r²SCAN+rVV10 run on non-crystalline Si3N4 with surface concentrations [NH2] = 4.3 nm⁻² and [NH] = 4.3 nm⁻², etch step (*N)3Si(NH2) + HF(g) + H2O(g) → (*N)3SiF + H2O(g) + NH3(g) (HF replacing NH2, with H2O as the proton's relay), reacting Si initially has N nearest neighbors at 1.72, 1.75, 1.77 and 1.77 Å and loses its bond to the one at 1.72 Å, 1.16 nm² cell (remark: one patch of a glass that a learned potential made; one site of one small amorphous model; the surface is metastable, as it has a lower form) finished: slab valence band maximum (VBM) including surface states, relative to vacuum, before reaction = -4.52 eV, E_LUMO (slab, before reaction, vs. vacuum) = -0.78 eV
r²SCAN+rVV10 run on amorphous SiO2 with 4.1 OH per nm², inhibitor layer of pinacolborane (bound by HBpin + H* → BC6H12O2* + H2), 1.45 nm² cell, 0.7 molecules per nm² (remark: one patch of a glass that a learned potential made; sensitive to the site; the slab has a lower form; this layer may not form) finished: energy of the highest occupied electronic state of the slab with respect to the vacuum level = -7.28 eV, lowest unoccupied state of the slab, referenced to vacuum = -1.76 eV
r²SCAN+rVV10 run on clean Si(001)-2×1, strained by +1.5% in its plane, neutral C atom on Si's site, slab area 2.44 nm² per cell (remark: its k-points omit Γ, so the gap may be too wide) finished: highest occupied level of the slab (with C in the top atomic layer, relative to vacuum) = -5.21 eV, lowest unoccupied level of the slab (with C in the top atomic layer, relative to vacuum) = -4.79 eV, highest occupied level of the slab (with C in the second atomic layer, relative to vacuum) = -5.21 eV, lowest unoccupied level of the slab (with C in the second atomic layer, relative to vacuum) = -4.91 eV
HSE06//r²SCAN+rVV10 run on clean p(2×2)-reconstructed Si(100) surface with asymmetric (buckled) dimers after uptake of 5.1 HBr/nm², 1.18 nm^2 surface supercell (remark: a rebuilt layer, which a real surface needn't reach; r2SCAN+rVV10 missed its lab check on level shifts) finished: valence band edge of the slab, referenced to the vacuum level = -6.18 eV, absolute conduction band edge energy of the slab (vacuum scale) = -4.34 eV
r²SCAN+rVV10 run on a-HfO2 with a surface OH coverage of 6.7 per nm², inhibitor layer of pinacolborane (bound by HBpin + H* → BC6H12O2* + H2), supercell area 1.19 nm², surface density 0.8 molecules per nm² (remark: one patch of a glass that a learned potential made; sensitive to the site) finished: energy of the highest occupied electronic state of the slab with respect to the vacuum level = -5.56 eV, lowest unoccupied state of the slab, referenced to vacuum = -1.26 eV
r²SCAN+rVV10 run on bare bixbyite Sc2O3(111), 1.67 nm² cell finished: valence band edge of the slab, referenced to the vacuum level = -6.40 eV, absolute conduction band edge energy of the slab (vacuum scale) = -2.27 eV
r²SCAN+rVV10 run on bare Ge(100), with buckled dimers (p(2×2)), etch step XeF2(g) → 2 F (each on 1 Ge) + Xe (near the surface, with no covalent bond to it) (XeF2 breaking its Xe-F bond), 1.28 nm² cell (remark: its k-points omit Γ, so the gap may be too wide) finished: slab valence band maximum (VBM) including surface states, relative to vacuum, before reaction = -4.99 eV, E_LUMO (slab, before reaction, vs. vacuum) = -4.57 eV
HSE06//r²SCAN+rVV10 run on initially bare bixbyite In2O3(111), after adsorbing 1.7 HF per nm², 1.78 nm² cell finished: valence band edge of the slab, referenced to the vacuum level = -6.87 eV, absolute conduction band edge energy of the slab (vacuum scale) = -4.48 eV
r²SCAN+rVV10 run on w-CoO(0001) with a bridging OH density of 5.7 × 10¹⁴ cm⁻² (Co native oxide model), inhibitor layer of butanethiol (bound by BuSH + OH* → C4H9S* + H2O), supercell area 1.40 nm², surface density 0.7 molecules per nm² finished: energy of the highest occupied electronic state of the slab with respect to the vacuum level = -4.11 eV, lowest unoccupied state of the slab, referenced to vacuum = -3.16 eV
r²SCAN+rVV10 run on fluorinated m-HfO2(-111), F areal density 18.3 × 10¹⁴ cm⁻², surface: rebuilt, cell area: 1.31 nm² (remark: the surface has many rebuilt forms, and lower ones may exist; the surface is metastable, as it has a lower form) finished: valence band edge of the slab, referenced to the vacuum level = -9.90 eV, absolute conduction band edge energy of the slab (vacuum scale) = -4.78 eV
r²SCAN+rVV10 run on bare (10-10)-oriented GaN substrate, etch step (*N)2(*NCl)GaCl → the surface without it + GaCl(g) (GaCl leaving; once the site has reacted with 1 Cl2), supercell cross-section 0.99 nm² finished: slab valence band maximum (VBM) including surface states, relative to vacuum, before reaction = -6.38 eV, E_LUMO (slab, before reaction, vs. vacuum) = -4.42 eV, highest occupied orbital energy ε_HOMO of the slab relative to E_vac (post-step, any volatile product removed) = -5.96 eV, lowest unoccupied energy level of the slab relative to vacuum after the reaction step and removal of any gaseous product = -5.54 eV
r²SCAN+rVV10 run on fluorinated monoclinic ZrO2(-111), with 18.0 F per nm², etch step *ZrF5 + *O + HF(g) + HF(g) → *ZrF5-F + *O-H + HF(g) (HF splitting its H-F bond over ZrF5 and O, with a second HF as the proton's relay), supercell cross-section 1.33 nm² (remark: the surface is metastable, as it has a lower form) finished: slab valence band maximum (VBM) including surface states, relative to vacuum, before reaction = -9.62 eV, E_LUMO (slab, before reaction, vs. vacuum) = -4.91 eV